Computed values

HSE06 on r2SCAN geometries gives hexagonal SiC (4H, P6₃mc) with 1.0×10²¹ Sn atoms/cm³ occupying 2.08% of the C positions (ordered array of neutral impurities on hexagonal (h) sites, 4 nearest-neighbor Si, pure host's r2SCAN lattice, local symmetry 3m, spin-orbit coupling neglected) (remark: not checked against measurements; another form is close in energy, and other methods may prefer it; the valence band edge is ill-defined) a calculated mean energy of the Sn p level in the gap (above the valence band edge) of 0.66 eV, a calculated bottom of the Sn p level in the gap (above the valence band edge) of 0.52 eV, a calculated top of the Sn p level in the gap (above the valence band edge) of 0.81 eV, an occupation of the Sn p level between the VBM and CBM of 100 % and a share on Sn of the Sn p level in the gap of 33 %.